When a Zn atom (with a share of the trapped electrons; neighbours O at 2.04, 2.04 and 2.07 Å; nearest metal Zn at 2.43 Å; 3.61 Å from the defect) at interstitial H (charge -1; as a hydroxyl; nearest metals Zn at 2.3 Å, Zn at 2.4 Å, Zn at 2.5 Å, In at 2.5 Å and Zn at 2.7 Å) in amorphous 2:1:3 indium-gallium-zinc oxide is calculated with DFT-r2SCAN (remark: not checked against measurements; a learned potential made the glass; it may ionize in a larger cell; metals trap two of the electrons, and in HSE06 such forms are almost never as stable as charge +1; includes a lasting rearrangement of the glass; without the cell's charged background, about 0.2 eV higher per unit of positive charge; with the core hole its sign may differ), the initial-state Zn 1s binding-energy shift (relative to its element's mean in the defect-free film) is 0.21 eV and the initial-state Zn 1s binding-energy shift (relative to the same atom without the defect) is 0.64 eV.
When a Zn atom (bonded to 4 O; 3.50 Å from the defect) at an O vacancy holding one H (charge -1; as H on metal; the missing O was bonded to 2 In and 2 Zn; nearest metals Zn at 1.6 Å, Zn at 2.2 Å, In at 2.3 Å, In at 2.6 Å and Zn at 3.1 Å) in InGaZnO4 in the amorphous phase is calculated with DFT-r2SCAN (remark: not checked against measurements; a learned potential made the glass; it may ionize in a larger cell; metals trap two of the electrons, and in HSE06 such forms are almost never as stable as charge +1; includes a lasting rearrangement of the glass; without the cell's charged background, about 0.2 eV higher per unit of positive charge; with the core hole its sign may differ), the initial-state Zn 1s binding-energy shift (relative to its element's mean in the defect-free film) is -0.77 eV and the initial-state Zn 1s binding-energy shift (relative to the same atom without the defect) is -0.48 eV.
When a Zn atom (bonded to 4 O; 2.37 Å from the defect) at an O vacancy holding two H (charge +2; as one H on metal and a hydroxyl; the missing O was bonded to 3 In and 1 Zn; nearest metals Zn at 1.8 Å, In at 2.1 Å, In at 2.4 Å, In at 2.4 Å and Ga at 3.8 Å) in amorphous 2:1:1 indium-gallium-zinc oxide is calculated with DFT-r2SCAN (remark: not checked against measurements; a learned potential made the glass; without the cell's charged background, about 0.2 eV higher per unit of positive charge; with the core hole its sign may differ), the initial-state Zn 1s binding-energy shift (relative to its element's mean in the defect-free film) is 0.14 eV and the initial-state Zn 1s binding-energy shift (relative to the same atom without the defect) is 0.38 eV.
We ran DFT-r2SCAN on a Zn atom (bonded to 4 O; 2.96 Å from the defect) at an O vacancy (charge +2; the missing O was bonded to 1 In, 1 Ga and 2 Zn; nearest metals Zn at 2.0 Å, Ga at 2.1 Å, In at 2.3 Å, Zn at 2.8 Å and Zn at 3.0 Å) in amorphous 5:1:6 indium-gallium-zinc oxide (remark: not checked against measurements; a learned potential made the glass; without the cell's charged background, about 0.2 eV higher per unit of positive charge; with the core hole its sign may differ) and found that its initial-state Zn 1s binding-energy shift (relative to its element's mean in the defect-free film) is 0.17 eV and its initial-state Zn 1s binding-energy shift (relative to the same atom without the defect) is 0.31 eV.
We ran DFT-r2SCAN on a Zn atom (bonded to 4 O; 2.35 Å from the defect) at interstitial H (charge -1; as a hydroxyl; nearest metals Zn at 2.3 Å, Zn at 2.5 Å, In at 2.5 Å, In at 2.8 Å and Ga at 3.0 Å) in amorphous 3:1:1 indium-gallium-zinc oxide (remark: not checked against measurements; a learned potential made the glass; metals trap two of the electrons, and in HSE06 such forms are almost never as stable as charge +1; includes a lasting rearrangement of the glass; without the cell's charged background, about 0.2 eV higher per unit of positive charge; with the core hole its sign may differ) and found that its initial-state Zn 1s binding-energy shift (relative to its element's mean in the defect-free film) is 0.30 eV and its initial-state Zn 1s binding-energy shift (relative to the same atom without the defect) is 0.46 eV.
We ran DFT-r2SCAN on a Zn atom (bonded to 4 O; 2.95 Å from the defect) at interstitial H (charge -1; as H on metal; nearest metals Zn at 1.8 Å, In at 1.9 Å, Zn at 3.0 Å, Zn at 3.1 Å and In at 3.2 Å) in amorphous In-Ga-Zn oxide (In:Ga:Zn = 4:2:3) (remark: not checked against measurements; a learned potential made the glass; usually not the lowest form at this charge; without the cell's charged background, about 0.2 eV higher per unit of positive charge; with the core hole its sign may differ) and found that its initial-state Zn 1s binding-energy shift (relative to its element's mean in the defect-free film) is -0.17 eV and its initial-state Zn 1s binding-energy shift (relative to the same atom without the defect) is -0.06 eV.
We ran DFT-r2SCAN on a Zn atom (bonded to 4 O; 3.69 Å from the defect) at an O vacancy holding one H (charge -1; as H on metal; the missing O was bonded to 2 In and 1 Zn; nearest metals In at 1.6 Å, In at 1.8 Å, Zn at 2.3 Å, In at 3.2 Å and In at 3.3 Å) in amorphous In-Zn oxide (In:Zn = 1:1) (remark: not checked against measurements; a learned potential made the glass; the structure isn't a minimum in HSE06; it may ionize in a larger cell; metals trap two of the electrons, and in HSE06 such forms are almost never as stable as charge +1; without the cell's charged background, about 0.2 eV higher per unit of positive charge; with the core hole its sign may differ) and found that its initial-state Zn 1s binding-energy shift (relative to its element's mean in the defect-free film) is 0.07 eV and its initial-state Zn 1s binding-energy shift (relative to the same atom without the defect) is 0.11 eV.
When a Zn atom (bonded to 5 O; to 4 O without the defect; 3.62 Å from the defect) at an O vacancy holding two H (charge 0; as two H on metals; the missing O was bonded to 1 In, 2 Ga and 1 Zn; nearest metals Ga at 1.8 Å, Ga at 2.1 Å, In at 2.1 Å, Zn at 2.6 Å and Zn at 3.6 Å) in amorphous 1:2:1 indium-gallium-zinc oxide is calculated with DFT-r2SCAN (remark: not checked against measurements; a learned potential made the glass; with the core hole its sign may differ), the initial-state Zn 1s binding-energy shift (relative to its element's mean in the defect-free film) is -0.29 eV and the initial-state Zn 1s binding-energy shift (relative to the same atom without the defect) is -0.22 eV.
We ran DFT-r2SCAN on a Zn atom (bonded to 4 O; 2.86 Å from the defect) at an O vacancy holding one H (charge -1; as H on metal; the missing O was bonded to 4 Zn; nearest metals Zn at 1.5 Å, Zn at 1.7 Å, In at 2.1 Å, Zn at 2.7 Å and Zn at 3.3 Å) in amorphous In-Ga-Zn oxide (In:Ga:Zn = 1:1:4) (remark: not checked against measurements; a learned potential made the glass; it may ionize in a larger cell; metals trap two of the electrons, and in HSE06 such forms are almost never as stable as charge +1; without the cell's charged background, about 0.2 eV higher per unit of positive charge; with the core hole its sign may differ) and found that its initial-state Zn 1s binding-energy shift (relative to its element's mean in the defect-free film) is -0.09 eV and its initial-state Zn 1s binding-energy shift (relative to the same atom without the defect) is -0.02 eV.
We ran DFT-r2SCAN on a Zn atom (bonded to 4 O; 3.68 Å from the defect) at interstitial H (charge -1; as H on metal; nearest metals Zn at 1.6 Å, Zn at 1.7 Å, Zn at 2.7 Å, Zn at 3.0 Å and Zn at 3.0 Å) in amorphous 1:3:6 indium-gallium-zinc oxide (remark: not checked against measurements; a learned potential made the glass; usually not the lowest form at this charge; without the cell's charged background, about 0.2 eV higher per unit of positive charge; with the core hole its sign may differ) and found that its initial-state Zn 1s binding-energy shift (relative to its element's mean in the defect-free film) is 0.08 eV and its initial-state Zn 1s binding-energy shift (relative to the same atom without the defect) is -0.39 eV.
When a Zn atom (bonded to 5 O; 3.27 Å from the defect) at an O vacancy holding one H (charge -1; as H on metal; the missing O was bonded to 2 Ga and 1 Zn; nearest metals In at 1.8 Å, Zn at 2.1 Å, Ga at 2.7 Å, In at 3.0 Å and Ga at 3.1 Å) in amorphous 1:1:2 indium-gallium-zinc oxide is calculated with DFT-r2SCAN (remark: not checked against measurements; a learned potential made the glass; it may ionize in a larger cell; metals trap two of the electrons, and in HSE06 such forms are almost never as stable as charge +1; without the cell's charged background, about 0.2 eV higher per unit of positive charge; with the core hole its sign may differ), the initial-state Zn 1s binding-energy shift (relative to its element's mean in the defect-free film) is -0.12 eV and the initial-state Zn 1s binding-energy shift (relative to the same atom without the defect) is 0.11 eV.
We ran DFT-r2SCAN on a Zn atom (bonded to 5 O; 3.30 Å from the defect) at interstitial H (charge -1; as H on metal; nearest metals In at 1.9 Å, In at 2.0 Å, Ga at 2.8 Å, Ga at 3.0 Å and In at 3.1 Å) in amorphous 10:1:1 indium-gallium-zinc oxide (remark: not checked against measurements; a learned potential made the glass; usually not the lowest form at this charge; without the cell's charged background, about 0.2 eV higher per unit of positive charge; with the core hole its sign may differ) and found that its initial-state Zn 1s binding-energy shift (relative to its element's mean in the defect-free film) is -0.60 eV and its initial-state Zn 1s binding-energy shift (relative to the same atom without the defect) is -0.11 eV.
When a Zn atom (with a share of the trapped electrons; neighbours O at 1.93, 2.02 and 2.13 Å; nearest metal Ga at 2.35 Å; 3.72 Å from the defect) at interstitial H (charge -1; as a hydroxyl; nearest metals Ga at 2.4 Å, Zn at 2.4 Å, Ga at 2.7 Å, Ga at 2.9 Å and Ga at 2.9 Å) in a-GaZnO (Ga:Zn = 2:1) is calculated with DFT-r2SCAN (remark: not checked against measurements; a learned potential made the glass; metals trap two of the electrons, and in HSE06 such forms are almost never as stable as charge +1; includes a lasting rearrangement of the glass; without the cell's charged background, about 0.2 eV higher per unit of positive charge; with the core hole its sign may differ), the initial-state Zn 1s binding-energy shift (relative to its element's mean in the defect-free film) is 0.53 eV and the initial-state Zn 1s binding-energy shift (relative to the same atom without the defect) is 0.40 eV.
When a Zn atom (bonded to 4 O; 3.25 Å from the defect) at an O vacancy (charge 0; the missing O was bonded to 1 In and 3 Zn; nearest metals Zn at 1.6 Å, Zn at 1.8 Å, In at 1.9 Å, Zn at 3.1 Å and Zn at 3.2 Å) in a-InZnO (In:Zn = 1:3) is calculated with DFT-r2SCAN (remark: not checked against measurements; a learned potential made the glass; it may ionize in a larger cell; with the core hole its sign may differ), the initial-state Zn 1s binding-energy shift (relative to its element's mean in the defect-free film) is 0.07 eV and the initial-state Zn 1s binding-energy shift (relative to the same atom without the defect) is -0.05 eV.
When a Zn atom (bonded to 3 O; to 4 O without the defect; 2.59 Å from the defect) at an O vacancy holding two H (charge 0; as two H on metals; the missing O was bonded to 2 In and 2 Zn; nearest metals In at 2.2 Å, In at 2.2 Å, Zn at 2.6 Å, Zn at 3.1 Å and In at 3.7 Å) in amorphous 2:1:2 indium-gallium-zinc oxide is calculated with DFT-r2SCAN (remark: not checked against measurements; a learned potential made the glass; with the core hole its sign may differ), the initial-state Zn 1s binding-energy shift (relative to its element's mean in the defect-free film) is 0.75 eV and the initial-state Zn 1s binding-energy shift (relative to the same atom without the defect) is 0.70 eV.
When a Zn atom (bonded to 4 O; 3.64 Å from the defect) at an O vacancy holding two H (charge 0; as two H on metals; the missing O was bonded to 3 In and 1 Ga; nearest metals Ga at 1.9 Å, In at 2.3 Å, In at 2.3 Å, In at 2.4 Å and In at 3.5 Å) in amorphous In-Ga-Zn oxide (In:Ga:Zn = 5:1:3) is calculated with DFT-r2SCAN (remark: not checked against measurements; a learned potential made the glass; with the core hole its sign may differ), the initial-state Zn 1s binding-energy shift (relative to its element's mean in the defect-free film) is 0.16 eV and the initial-state Zn 1s binding-energy shift (relative to the same atom without the defect) is -0.07 eV.